With DFT-r2SCAN, we obtain for Zr4PtZn [No. 65] an energy of formation of -0.49 eV per atom.